metathesis reaction TaCl₅ + SiH(CH₃)₃ → TaHCl₄ + SiCl(CH₃)₃ in the gas phase; transition-state theory with Eckart tunneling on ωB97M-V//ωB97X-D3(BJ) (remark: not checked against measurements); log10 of the rate constant in cm³ molecule⁻¹ s⁻¹ (100 °C, high-pressure limit) -21.4; log10 of the rate constant in cm³ molecule⁻¹ s⁻¹ (200 °C, high-pressure limit) -20.0; log10 of the rate constant in cm³ molecule⁻¹ s⁻¹ (300 °C, high-pressure limit) -19.1; log10 of the rate constant in cm³ molecule⁻¹ s⁻¹ (400 °C, high-pressure limit) -18.4